Computed values

HISS gives interstitial oxygen in amorphous indium gallium zinc oxide (In:Ga:Zn = 1:3:2) (at a site where it rests at charge 0 as a peroxide ion, with O bonded to Ga at 1.87 Å, Zn at 2.13 Å, In at 2.46 Å, and O bonded to In at 2.18 Å, In at 2.26 Å, Fermi level at the conduction band minimum, against ½O2) (remark: a learned potential made the glass; not checked against measurements, and a related check on crystals missed; a single hole may be bound too weakly; one site in one model) a formation energy (charge -1) of -0.57 eV.

ωB97M-V//ωB97X-D3(BJ) gives gaseous Nb(O)H (name: hydridooxoniobium) (remark: not checked against measurements; a ground state's spin is unsure) an adiabatic electron affinity of 1.08 eV and an anion vertical detachment energy of 1.20 eV.

HSE06 on r2SCAN geometries gives an O atom (neighbours Ga at 1.91 Å (which has 4 O), Zn at 2.04 Å (4 O), In at 2.19 Å (6 O), In at 2.34 Å (4 O); 2.81 Å from the defect) at an O vacancy (charge +1; the missing O was bonded to 1 In, 1 Ga and 2 Zn; nearest metals In at 1.9 Å, Zn at 2.3 Å, Zn at 2.4 Å, Ga at 2.7 Å and Zn at 3.6 Å) in low-density amorphous InGaZnO4 (5.24 g/cm³) (remark: a learned potential made the glass; this form is never the stable one in HSE06) a net s spin on the atom (in its PAW sphere) of 0.012 electrons and a net p spin on the atom (in its PAW sphere) of 0.044 electrons.

RPBE//r2SCAN+rVV10 gives the reaction Ru(EtCp)(dmpd) → Ru(EtCp)* + dmpd* (Ru(EtCp)(dmpd) = (2,4-dimethylpentadienyl)(ethylcyclopentadienyl)ruthenium) on clean (100) surface of TiN (A = 1.16 nm² per cell) (remark: not checked against measurements) a reaction energy (from the separated reactants to the adsorbed products, with the surface annealed) of 1.63 eV.

harmonic transition-state theory on optB88-vdW//rev-vdW-DF2 predicts that the bond scission of adsorbed CNC(CH3)NCHO that gives CHNC(CH3)NC* and O* on iridium (111) (remark: the same calculation in rev-vdW-DF2 missed its lab check on barriers) has a log10 of the forward rate constant in s⁻¹ (200 °C) of 2.0, a log10 of the forward rate constant in s⁻¹ (300 °C) of 3.9, a log10 of the forward rate constant in s⁻¹ (400 °C) of 5.2 and a log10 of the backward rate constant in s⁻¹ (300 °C, per site at unit coverages) of 5.2.

PBEsol ΔSCF on r2SCAN+rVV10 geometries gives a Zn atom (in C2H5Zn; bonded to C, and to 3 Ru of the surface) of the adsorbed product of the step ZnEt2 → ZnEt* + Et* on adsorbate-free Ru(0001) (surface coverage 0.99 nm⁻²) (remark: its lab check passed, but had no case like this; its calibration, in a metal, may not carry over; the product may have lower forms) a core-level Zn 2p3/2 binding energy (from the Fermi level, calibrated to one measured line) of 1020.85 eV.

RPBE//r2SCAN+rVV10 gives the reaction GaH(g) + NH2* → NH(GaH2)* (insertion in a surface bond) at a surface Al atom on otherwise H-terminated AlN(0001) (θ(H) = 3/4, H adsorbed on a neighbouring Al atom, in-plane cell area 1.00 nm²) (remark: not checked against measurements; the surface rearranged as it relaxed) an adsorption energy before reaction (negative if bound) of -1.98 eV and a reaction energy (from the separated reactants to the product) of -1.34 eV.

rev-vdW-DF2 gives the reaction ScCl* → Sc* + Cl* on Al/Sc-terminated Al3Sc(111) precovered with 12.1 N per nm² (in-plane cell area 1.16 nm²) (remark: this method missed its lab check on clean surfaces' barriers; the layer has a lower arrangement that the search missed; the barrier may be too high, as the path starts above the reactants' lowest state; the surface itself rearranges; the layer rearranges into a higher form than its reference, and a lower one may exist; may include a further rebuilding of the surface) an energy of the transition state less that on the clean surface, both relative to the gas of -2.38 eV.

PBEsol ΔSCF on r2SCAN+rVV10 geometries predicts that a surface Mo atom (bonded to 10 Mo, and to Cl of the adsorbate; level with the adsorbate-free surface's top heavy atom; one of 6 alike) beside reacted GaCl3 (split into Ga (on Mo) and 3 × Cl (on Mo)) on adsorbate-free Mo(110) (surface coverage 0.89 nm⁻²) (remark: its lab check passed, but had no case like this; other products may be lower) has a core-level Mo 3d5/2 binding energy (from the Fermi level, calibrated to one measured line) of 227.74 eV and a core-level Mo 3d5/2 binding-energy shift (relative to the substrate's own line) of -0.16 eV.

r2SCAN predicts that the Al adatom on Al-terminated fluorite AuAl2(111) (ideal bulk truncation, energetically most favorable termination) (remark: not checked against measurements; this ideal face wouldn't be stable in equilibrium) has a Vineyard attempt frequency of 7.9 THz and a magnitude of the saddle's imaginary frequency of 2.3 THz.

transition-state theory on rev-vdW-DF2//r2SCAN+rVV10 (no better than guessing on published processes) gives the initial uptake of tris(dimethylamino)silane after the inhibitor (dimethylamino)trimethylsilane (100 Pa; a layer with a one-molecule gap in each cell wherever it stays) on clean tungsten (110) versus OH-terminated amorphous SiO2 (4.1 OH/nm²) (gas-phase precursor at a pressure of 10 Pa) (remark: this method missed its lab check on sticking probabilities; first steps on ideal surfaces, not a film's selectivity; one patch of a glass that a learned potential made; the slab has a lower form; this approach missed its lab check on selectivity; uptake on SiO2 is rough; uptake on W(110) is rough) a log10 of the uptake rate on W(110) over that on SiO2 (150 °C) of 12.1 and a log10 of the uptake rate on W(110) over that on SiO2 (250 °C) of 11.2.

ωB97M-V//r2SCAN+rVV10 gives the reaction O-H* + PCl3 → O-PCl2* + HCl on amorphous Si2N2O with 1.7 NH2, 3.4 OH and 3.4 NH per nm² (1.18 nm² cell) (remark: not checked against measurements; its edge-sharing tetrahedra may be unusually reactive; one patch of a glass that a learned potential made; the adsorbed by-product has given its proton to another atom; the slab has a lower form) a reaction energy (from the separated reactants to the adsorbed products) of -1.35 eV and a desorption energy of the gaseous product of 0.89 eV.